Ni₂CuGa intermetallic (space group P4/mmm, No. 123), +6.75% shear strain between [110] and [001]; optB88-vdW (remark: doubtful); mean Fermi velocity 3.853 10⁵ m/s
Ag₂In intermetallic (space group R3m, No. 160); LDA (VWN) (remark: doubtful); mean Fermi velocity 10.03 10⁵ m/s
HfTaAl2 (space group P4/mmm); OFR2 (remark: doubtful); mean Fermi velocity 5.348 10⁵ m/s
Cd2ScGe (space group P4/mmm), on the lattice of Mg2ScGe; rVV10 (remark: doubtful); mean Fermi velocity 7.067 10⁵ m/s
Zr₃In intermetallic (space group Pmmm, No. 47); WC (remark: doubtful); mean Fermi velocity 2.683 10⁵ m/s
Ba₂MgAu intermetallic (space group P3m1, No. 156); r²SCAN (remark: doubtful); mean Fermi velocity 2.415 10⁵ m/s
ZrInAl2 (space group P4/mmm); HSE (remark: doubtful); mean Fermi velocity 6.702 10⁵ m/s
PtZn₂ intermetallic (space group P-3m1, No. 164); r²SCAN (remark: doubtful); mean Fermi velocity 8.322 10⁵ m/s
CeAu₂Al intermetallic (space group Fm-3m, No. 225), on the lattice of CeAu2In; r²SCAN (remark: doubtful); mean Fermi velocity 4.493 10⁵ m/s
In₂Al intermetallic (space group P4/mmm, No. 123); HSE (remark: doubtful); mean Fermi velocity 10.95 10⁵ m/s
BaSi (space group Cmcm); DFT-LDA (remark: doubtful); mean Fermi velocity 3.172 10⁵ m/s
trigonal BaSi₂ (space group P-3m1, No. 164), -1.5% biaxial strain in the (11-20) plane; PBEsol+SOC (remark: doubtful); mean Fermi velocity 5.602 10⁵ m/s